Simulation summary

According to r2SCAN+rVV10, the band of the skeletal bend at CH bonded to two C and Pt (mixed with the skeletal bend at C bonded to three C; the lower in wavenumber of 2 such; 2 modes per cell) at the reacting site after the step Pt(MeCp)Me3 → Pt(MeCp)Me2* + Me* on pristine Ir(111) (1.0 nm² supercell) (remark: other bonds also changed, which the equation doesn't show; the product may have lower forms) has a contrib. of named motion to band of 30 %.
At the optB88-vdW on rev-vdW-DF2 geometries level, an ordered monolayer of the phosphonic acid C6H7O3P (R-PO(OH)2 → RPO3* + H2, R = phenyl) on bare Ta(110) (remark: not checked against measurements; a small difference, which magnifies errors) shows a reaction energy per additional molecule as coverage goes from 3.72 to 4.35 nm⁻² (negative if favourable) of -4.1 eV and a reaction energy per additional molecule as coverage goes from 4.35 to 5.21 nm⁻² (negative if favourable) of -2.2 eV.
According to PBEsol ΔSCF on r2SCAN+rVV10 geometries, a Ta atom (bonded to 5 Cl, and to N of the surface) of intact adsorbed TaCl5 on Si(100)-2×1 surface saturated with H–Si–Si–NH2 dimers, all oriented the same way within a row (areal coverage of 0.85 per square nanometer) (remark: not checked against measurements; less sure, as electrons probably drifted into a level that the hole pulls down; less sure for a transition metal in a compound) has a Ta 4f7/2 binding energy shift relative to Ta bonded to 5 Cl in gas-phase TaCl5 of -3.31 eV.
At the DFT-r2SCAN level, a Si dangling bond (backed by two Si and one Ge) near the interface of HfO2/SiO2 on Si0.75Ge0.25(001) strained to Si (0.4 Å into the Si0.75Ge0.25 from interface 1, the upper (001) face of Si0.75Ge0.25 against SiO2, total charge 0, reaction: Si-H + H2O → Si-OH + H2) (remark: one path at one site in one model; more than one step, with one saddle converged; the products have a lower arrangement; only H's modes are counted; not checked against measurements) shows a ΔE_ZPE‡ (forward, H) of -0.141 eV, a zero-point vibrational energy (ZPVE) correction to the forward barrier height, deuterium case of -0.100 eV, a ΔE_ZPE,rev (H) of -0.036 eV, a zero-point contribution to the barrier of the back reaction with deuterium of -0.026 eV, a reaction-energy shift from zero-point motion for ¹H of -0.105 eV and a ΔZPE of reaction for D of -0.074 eV.
According to DD-PBE0 on HSE06 geometries, a substitutional Sc impurity at the Si site neighboring a substitutional Al impurity at the Si site in 4H-carborundum (4H polytype, charge -1, spin 1/2, on the hexagonal site of Si and the quasi-cubic site of Si, about Cs symmetry, nucleus: Si with 4 C at 1.85 to 1.91 Å, 3.36 Å from the atom with the most spin, mean of 2 alike) has an atomic spin population (Voronoi partitioning) of -0.001 electrons.
According to r2SCAN+rVV10, the reaction Zn-O + H2S → Zn-SH + H-O of one molecule with one Zn-O bond in amorphous InGaZnO4 (at one 1.97 Å bond picked for a low transition state and for a low product, with the attacked Zn bonded to 4 O, and the leaving O to 2 Zn and 2 In at angles of 84°, 113° and 166° to the bond, in the product) (remark: a learned potential made the glass; other bonds change too; the attacked bond doesn't fully break) has a Zn(attacked)–O(leaving) distance of 2.17 Å, a d(Zn–S) between the attacked atom and the S from the molecule of 2.61 Å, a r(S_mol···H_transferred) of 2.86 Å and a r(leaving O···transferred H) of 0.99 Å.
At the DFT-HSE06 level, a substitutional C impurity at the B site neighboring a substitutional C impurity at the B site in zinc-blende boron nitride (most stable configuration of each charge state) (remark: not checked against measurements) shows a relaxation volume in charge state 0 of 2.4 Å³, a lower bound over defect orientations of the formation energy change per unit tensile biaxial strain in the (001) plane, defect charge 0 of -135 meV/%, a largest (most positive or least negative) strain derivative of the formation energy among defect orientations, (001) biaxial tension, q = 0 of -13 meV/%, a strain derivative of the defect formation energy for uniaxial stress along [110] (tensile strain positive), charge state 0, minimum over defect orientations of -96 meV/% and a dE_f/dε for uniaxial stress ∥ [110] (ε > 0 in tension, q = 0, max. over orientations) of 83 meV/%.
At the r2SCAN+rVV10//rev-vdW-DF2 level, MoO2Br2 adsorbed on Si-terminated Mo3Si(110) precovered with 11.8 O per nm² (1.35 nm² cell) (remark: the same calculation in rev-vdW-DF2 missed its lab check on clean surfaces; the surface itself rearranges; the layer rearranges into a higher form than its reference, and a lower one may exist; it may split as it lands; the layer has a lower arrangement that the search missed) shows a shift in adsorption energy vs. the clean surface (positive if weaker) of 0.76 eV.
At the r2SCAN with a full core hole level, an O atom (neighbours Zn at 1.97 Å (which has 4 O), Zn at 1.98 Å (4 O), Zn at 2.00 Å (3 O), In at 2.14 Å (5 O); 3.66 Å from the defect) at an O vacancy (charge 0; the missing O was bonded to 1 In and 3 Zn; nearest metals Zn at 1.6 Å, Zn at 1.7 Å, In at 2.2 Å, Zn at 2.6 Å and Zn at 3.1 Å) in amorphous In-Zn oxide (In:Zn = 1:5) (1 eV broadening, energy scale calibrated to ZnO's measured peak) (remark: such values missed their lab check; a learned potential made the glass) shows an O K-edge absorption onset at a cross section of 0.25 Mb of 531.54 eV, an O K-edge absorption centroid position in the 528–548 eV window of 538.96 eV, an O K-edge XAS peak position (1st of 4 peaks) of 532.5 eV, a photon energy of O K-edge absorption peak 2 of 4 of 535.2 eV, an energy of the 3rd of 4 peaks in the O K-edge XAS spectrum of 539.8 eV and an energy position of peak 4 of 4 in the O K-edge X-ray absorption near-edge structure of 545.0 eV.
According to r2SCAN+rVV10//rev-vdW-DF2, Al(C2H5)3 adsorbed on Al/Ir-terminated IrAl(110) precovered with 2.9 CH2CHCH2 per nm² (1.02 nm² cell) (remark: the same calculation in rev-vdW-DF2 missed its lab check on clean surfaces; an adsorbed state may be short-lived; it may split as it lands) has an adsorbate binding energy (negative = attractive) of -1.24 eV.
At the ωB97M-V/SMD//B3LYP-D4 level, the second intermediate along the aqueous H2O2 oxidation pathway of the In-P bond in In(OH)2(H2O)-PH2, a model cluster for InP (4 further explicit waters, etchant at 1 mol/L, multistep oxidation; at this point: with the bond whole and no new group other than water on the metal after the oxidant has split) shows a Wiberg index of the scissile In–P bond to the leaving group of 0.51, a central In atomic charge (IAO) of 1.45 e and an IAO partial charge of the leaving phosphorus atom of 0.75 e.
At the r2SCAN on HSE06 geometries level, a substitutional Lu impurity at the Hf site in polar orthorhombic hafnium dioxide (Pca2_1, No. 29) (charge +1, spin 1, about C1 symmetry, nucleus: O with 2 Hf at 2.12 to 2.16 Å, 1 Lu at 2.35 Å and 1 O at 2.36 Å, with the most spin) (remark: a lower, rearranged state exists; the electron may be partly the host's own; in a test radical the isotropic part was over 25% off the all-electron value) shows an isotropic ¹⁷O hyperfine constant A_iso of -38.0 MHz and an anisotropic part b of the ¹⁷O hyperfine interaction (A∥ = a_iso + 2b) of -42.9 MHz.
At the DFT-r2SCAN level, Ge_P-doped InAlP2 (P-4m2) at 1.56% site fraction, 3.4×10²⁰ Ge/cm³ (ordered alloy, periodic dopants in charge state q = 0, undoped lattice parameters from r2SCAN, w/o SOC) (remark: not checked against measurements) shows a doping-induced valence-band-edge shift ΔE_v for the lowest split component (minority spin) of -0.257 eV, a spectral weight of the lowest minority-spin level formed by the splitting of the top of the valence band of 8 %, a shift of the second-lowest minority-spin VBM-derived level upon doping of -0.083 eV, a spectral weight of the 2nd-lowest sublevel of the split VB edge for minority spin of 38 %, a shift of the third-lowest sublevel of the split valence band maximum upon doping, minority-spin channel of 0.095 eV and a spectral weight of the third-lowest split valence-band-edge level in the minority-spin channel of 41 %.
According to PBEsol ΔSCF on HSE06 geometries, a C atom (bonded to 4 Si at 1.86 to 1.90 Å; 3.2 Å from the defect's centre; 0.7 Å into the 4H-SiC from the interface at the C face (000-1) of 4H-SiC) at Si on C's site (charge 0; 0.4 Å into the 4H-SiC from the interface at the C face (000-1) of 4H-SiC) in a stack of SiO2 on the polar faces of 4H-SiC (remark: atoms' shifts narrowly missed their lab check; one small model of the interface) has a C 1s core-level shift relative to the mean binding energy inside defect-free 4H-SiC of 0.09 eV, an initial-state (IS) core-level shift ΔE_IS of C 1s, with the mean binding energy inside defect-free 4H-SiC taken as zero of -0.06 eV and a core-hole screening component of the carbon 1s XPS shift from the mean peak position inside the 4H-SiC without the defect of 0.15 eV.
At the r2SCAN+rVV10 level, a SnSe2 monolayer capped by ZrSSe (Se-Zr-S from the bottom), with the cap layer shifted 7/12 of the long in-plane cell diagonal from AbC CaB stacking (strain-matched to a common lattice, stacking letters run upward with anion sites capitalized, AbC AbC falls at 1/3) (remark: not checked against measurements) shows an interlayer sliding energy measured from the AbC AbC registry of 20.12 meV per unit cell, a spacing of the atomic planes bounding the van der Waals gap of 3.238 Å and a Δφ (electrostatic potential in vacuum, above minus below) of 100.5 mV.
At the rev-vdW-DF2 level, O3 adsorbed on CO-precovered Rh(111) with 9.9 CO per nm² (1.01 nm² surface supercell) (remark: this method missed its lab check on clean surfaces; it may split as it lands) shows an adsorbate binding energy (negative = attractive) of -2.09 eV.
At the LAK on r2SCAN+rVV10 geometries level, 2H-WSe2 (space group P63/mmc) with Ge replacing 2.08% of the Se atoms (6.7×10²⁰ cm⁻³) (periodically doped bulk layered solid, neutral dopants, cell held at the pristine r2SCAN+rVV10 size and shape, no spin-orbit interaction) (remark: not checked against measurements) shows a doping-induced conduction band edge shift (aligned at the host cores) of 0.017 eV, a fraction of spectral weight preserved at the conduction band edge of 97 % and a Ge contribution to the conduction band minimum of 0.2 %.
At the DFT-r2SCAN level, an O vacancy (charge +2) in amorphous Ga-Zn mixed oxide with a molar Ga-to-Zn ratio of 1:1 (remark: not checked against measurements; a learned potential made the glass; with the core hole its sign may differ; most sites include a lasting rearrangement of the glass) shows an initial-state O 1s ΔBE scatter (1σ) among 36 sites, each averaged over O within 4 Å of the defect, relative to the same atoms without the defect of 0.14 eV.
According to PBE0-D3(BJ)/SMD//B3LYP-D4, Si(CH3)(OH)2–OSiH3 + H3O⁺(aq) (Si–O acid hydrolysis, low-k OSG cluster model) (plus 4 explicit H2O, etchant conc. 1 M, proceeding associatively) (remark: this method missed its lab check; probably too high, as the hydronium must stay beside the bond) has a free energy of activation ΔG_act (25 °C, max. rise from reactants or any prior minimum) of 82.1 kJ/mol and a per-bond log10 TST rate (rate in s⁻¹) for 1 M etchant at T = 25 °C of -1.6.
According to r2SCAN-D4/SMD//B3LYP-D4, OH⁻-induced rupture of the Si–Si bond in the model SiGe cluster SiF3-Si(GeH3)3 in water (with 3 extra explicit water molecules and 1 M etchant, via an associative route other than the lowest route identified) (remark: this method missed its lab check) has a free energy of activation ΔG_act (25 °C, max. rise from reactants or any prior minimum) of 43.8 kJ/mol.
According to RPBE on r2SCAN geometries, Mo diffusing by the vacancy mechanism in RuAl (ruthenium monoaluminide) (Pm-3m, No. 221) (Mo substituting for Ru together with an Ru vacancy as the initial state, whose lowest-energy solute-vacancy complex places Mo on an Al site) (remark: not checked against measurements; an upper bound; activation energies built on it missed their lab check) has an activation energy for migration in three dimensions of 2.41 eV and a highest saddle-point energy for solute jumps, relative to the most stable solute–vacancy pair of 1.79 eV.
According to DFT-PBEsol, a single rhodium adatom at a close-packed step of V(110) (remark: the same calculation in r2SCAN+rVV10 missed its lab check on metal adatoms; one such structure, met by chance) has an adsorption energy from the isolated gas-phase atom, surface-incorporated or rearranged configuration of -7.941 eV.
At the rev-vdW-DF2 level, the sublimation Mg2(thd)2(dmamp)2(s) → Mg2(thd)2(dmamp)2(g) (1 formula unit per primitive cell of the P-1 molecular crystal) (remark: this method missed its lab check on differences between like compounds) shows a ZPE correction to the sublimation energy of -2.6 kJ/mol.
At the PW6B95-D3(BJ)//ωB97X-D3(BJ) level, an intermediate structure of the gas-phase reaction Si(OCH3)3(CH2CH2CH3) + Si(OH)(OSiH3)3 ⟶ Si(OH)(OCH3)2(CH2CH2CH3) + Si(OCH3)(OSiH3)3 (singlet, with both the old and the new bonds; second reactant: a molecular model of a lone silanol; surface modeled: silica) (remark: not checked against measurements) shows a ΔH_298 with respect to the isolated reactants of 31.6 kJ/mol.
According to ωB97M-V//ωB97X-D3(BJ), the gas-phase dissociation Co(SiH3)(CO)3⁻ (rearranged) → Co(CO)3⁻ + SiH3 (remark: not checked against measurements; the double hybrid and the other functionals disagree) has a reaction energy for dissociation at 0 K of 2.78 eV.
According to r2SCAN+rVV10, a surface N atom (bonded to 2 H and Si, and to Si of the adsorbate; donating an H bond to N; level with the adsorbate-free surface's top heavy atom; one of 2 alike) beside intact adsorbed SiH2Cl2 on β-Si3N4(10-10) slab terminated by 4.5 NH2 and 4.5 NH per square nanometer of surface (areal coverage of 0.76 per square nanometer) has a distance from N to its nearest bonded H neighbour of 1.02 Å, a maximum bond distance r_max(N–H) of 1.04 Å, a bonded N–Si distance of 1.80 Å, a distance from surface N to the bonded Si atom of the adsorbate of 2.02 Å and a H···acceptor distance of the hydrogen bond donated to N of 1.97 Å.
At the HSE06 ΔSCF on r2SCAN geometries level, a substitutional Si impurity at the Ge site neighboring a substitutional Hf impurity at the Ge site in alpha-quartz germanium oxide (P3_121, No. 152) (charge 0, atom: Si with 4 O at 1.61 to 1.64 Å, part of the defect) (remark: such values missed their lab check; the frozen core may make Si's shifts 10 to 20% too large) shows a Si 2p BE shift referenced to the silicon-on-germanium defect with charge 0 of -0.27 eV.
According to HISS, interstitial oxygen near the interface between GeO2 and Ge(001) (5.2 Å into the amorphous GeO2 from interface 1, bonded to 1 Ge + 1 O at charge 0, bonded to 2 Ge at charge -2, Fermi level at the VBM of Ge, against O2 molecules) (remark: one site in one model; the defect moves or rebonds away from this site; its depth differs with its charge; not checked against measurements) has a formation energy of the -2 charge state of 2.07 eV.
At the ωB97X-D3(BJ) level, gaseous TaH3(CH3CH2O)Cp shows an electric dipole moment of 3.10 D.
According to DFT-PBEsol, the band of the Si-O stretch of O bonded to Hf and Si (mixed with the Hf-O stretch of O bonded to Hf and Si; one mode per cell) at the reacting site after the step O-HfCl3* + MeOH → O-HfCl2(OMe)* + HCl (earlier: HfCl4 binds at O-H and loses Cl as HCl) on (101)-oriented alpha-cristobalite SiO2 with 4.9 Q3 Si-OH surface sites per nm² (1.6 nm² supercell) (remark: not checked against measurements; the product may have lower forms) has a per-cell infrared absorption intensity for light polarized normal to the surface of 45 km/mol.
According to PBEsol ΔSCF on r2SCAN geometries, a W atom (bonded to 1 O at 2.16 Å and 8 W at 2.63 to 3.20 Å; 3.2 Å from the defect's centre; in the electrode's outer plane) at a W vacancy (in the electrode's outer plane) in a stack of amorphous SiO2 between W(110) electrodes with 1.8 more O per nm² (remark: atoms' shifts narrowly missed their lab check; one small model of the interface; the stack has a lower, rebuilt form) has a W 4f7/2 BE (vs. E_F, calibrated to one measured line) of 30.98 eV, a W 4f CLS vs. the average BE in the defect-free electrode interior of -0.17 eV, an initial-state term of the W 4f XPS chemical shift, measured from the mean peak position within the electrode of the model without the defect of -0.04 eV and a screening term of ΔBE(W 4f) vs. avg. BE inside the electrode without the defect of -0.13 eV.
According to PBE0-D3(BJ)/SMD//B3LYP-D4 with 12 explicit outer waters, the binding of C4H5NO4²⁻ to [Fe(H2O)6]³⁺ in water to give [Fe(C4H5NO4)(H2O)3]⁺ and 3 H2O (ligand, in any protonation state: iminodiacetate) (remark: the same calculation in ωB97M-V/SMD missed its lab check; the method's mean absolute error on like measurements is 3.3 log units; a structure keeps a stray imaginary mode) has a log K for binding at 25 °C of 20.7.